Simulation summary

| compound | space group | case | method | computed E_gap [eV] |
|---|---|---|---|---|
| Ba₉In₄(101) | I4/m, #87 | 16.2 Å film | HISS | 0.0 |
| ordered Zr₀.₅Ti₀.₅Si | Pmn2₁, #31 | - | GGA-PBEsol | 0.0 |
| CoNiSi(001) | Pnma, #62 | 10.5 Å film | HISS | 0.0 |
| Cu₂HfSSe₂ | P2₁/m, #11 | - | optB88-vdW | 0.4 |
| WMo2Ge6 | Immm | (010) surface, 8.2 Å film | HSEsol | 0.0 |
| AuRb₃Sn₄ | Pmmn, #59 | - | HISS | 1.1 |
| Na₂ScSe₄Y | P2/m, #10 | - | r²SCAN | 1.9 |
| double perovskite BiLuO₆Sr₂ | - | - | GGA-PBEsol | 2.0 |
| Ga₂GeSn₃Y₄ | Cm, #8 | - | HSE06 | 0.0 |
| TiMo2Al | F-43m | (110) surface, 11.0 Å film | vdW-DF-cx | 0.0 |
| Mo₅TaTiW | P4₂/mmc, #131 | - | r²SCAN | 0.0 |
| Sr2Pt2Al3 | C2/m | (001) surface, 12.9 Å film | HISS | 0.0 |